Computed values

Si_C defect near the SiO2/4H-SiC(11-20) interface after nitridation of the SiO2, 4-fold Si-coordinated site in 4H-SiC, 2.1 Å away from interface 2
functional: HISS
remark: one site in one model; the same calculation in HSE06 missed its lab check
+2/+1 CTL referenced to the 4H-SiC VBM: 0.25 eV
+1/0 CTL referenced to the 4H-SiC VBM: 0.49 eV